When an ordered monolayer of the carboxylic acid C13H10O2 (R-COOH → RCOO* + ½ H2, R = biphenyl-4-yl) on bare RuAl(110) (3.99 molecules per nm², 2 per cell) is calculated with r2SCAN+rVV10 on rev-vdW-DF2 geometries (remark: not checked against measurements; r2SCAN+rVV10's magnetism here may be an artefact), the energy change per molecule on reaction of the gas with the uncoated surface (negative if energy is released) is -2.07 eV and the work function of the unfunctionalized surface is 4.81 eV.
When an ordered monolayer of the thiol C6H5F9S (R-SH → RS* + ½ H2, R = 1H,1H,2H,2H-perfluorohexyl) on bare NiAl(110) surface (1-molecule cell, 2.89 molecules/nm²) is calculated with optB88-vdW on rev-vdW-DF2 geometries (remark: not checked against measurements), the energy change per molecule on reaction of the gas with the uncoated surface (negative if energy is released) is -1.74 eV.
When an ordered monolayer of the carboxylic acid C5H10O2 (R-COOH → RCOO* + H*, R = butyl, H* on a surface anion) on clean rutile SnO2(110) (1-molecule cell, 2.33 molecules/nm²) is calculated with optB88-vdW on rev-vdW-DF2 geometries (remark: not checked against measurements; sensitive to the slab's thickness), the energy change per molecule on reaction of the gas with the uncoated surface (negative if energy is released) is -3.07 eV.
We ran optB88-vdW on rev-vdW-DF2 geometries on an ordered monolayer of the phosphonic acid C18H39O3P (R-PO(OH)2 → RPO3* + H2, R = octadecyl) on (111) face of bare silver (1-molecule cell, 4.63 molecules/nm²) (remark: not checked against measurements) and found that its energy change per molecule on reaction of the gas with the uncoated surface (negative if energy is released) is -1.84 eV.
When an ordered monolayer of the phosphonic acid C2H7O3P (R-PO(OH)2 → RPO3H* + ½ H2, R = ethyl) on (111) face of bare iridium (1-molecule cell, 3.93 molecules/nm²) is calculated with rev-vdW-DF2 (remark: not checked against measurements; a thicker slab probably binds a little more strongly), the energy change per molecule on reaction of the gas with the uncoated surface (negative if energy is released) is -1.44 eV and the areal reaction energy ΔE/A (uncoated surface and gas as reference, ΔE < 0 favorable) is -5.6 eV/nm².
When an ordered monolayer of the phosphonic acid C4H11O3P (R-PO(OH)2 → RPO3H* + ½ H2, R = butyl) on bare ZrN(100) surface (2-molecule cell, 3.82 molecules/nm²) is calculated with BEEF-vdW on rev-vdW-DF2 geometries (remark: not checked against measurements), the energy change per molecule on reaction of the gas with the uncoated surface (negative if energy is released) is -3.70 eV and the work function of the unfunctionalized surface is 2.70 eV.
When an ordered monolayer of the carboxylic acid C13H10O2 (R-COOH → RCOO* + H*, R = biphenyl-4-yl, H* on a surface anion) on clean rutile TiO2(110) (2-molecule cell, 5.23 molecules/nm²) is calculated with rev-vdW-DF2 (remark: not checked against measurements; sensitive to the slab's thickness; not every molecule is bonded to the surface; protons moved, so the layer isn't quite the equation's product), the energy change per molecule on reaction of the gas with the uncoated surface (negative if energy is released) is -2.01 eV and the areal reaction energy ΔE/A (uncoated surface and gas as reference, ΔE < 0 favorable) is -10.5 eV/nm².
When an ordered monolayer of the alcohol C8H18O (R-OH → RO* + H*, R = octyl, H* on a surface anion) on bare wurtzite ZnO(10-10) (4.47 molecules per nm², 3 per cell) is calculated with BEEF-vdW on rev-vdW-DF2 geometries (remark: not checked against measurements; protons moved, so the layer isn't quite the equation's product), the energy change per molecule on reaction of the gas with the uncoated surface (negative if energy is released) is -1.55 eV.
We ran BEEF-vdW on rev-vdW-DF2 geometries on an ordered monolayer of the carboxylic acid C7HF5O2 (R-COOH → RCOO* + ½ H2, R = pentafluorophenyl) on (111) face of bare platinum (2-molecule cell, 4.28 molecules/nm²) (remark: not checked against measurements) and found that its energy change per molecule on reaction of the gas with the uncoated surface (negative if energy is released) is -0.40 eV and its work function of the unfunctionalized surface is 5.92 eV.